DFT results

| Formula | Symmetry | Theory | abs. cross section per particle volume (small sphere in water, 400–700 nm) [μm²/μm³] | abs. cross section per particle volume (small sphere in water, 700–1350 nm) [μm²/μm³] |
|---|---|---|---|---|
| Ba$_{4}$CaB$_{3}$N$_{6}$ | Im$\bar{3}$m | r2SCAN | 3.7 | 14 |
| SrPd$_{2}$In$_{2}$ | I4/mmm | r2SCAN | 37 | 3.7 |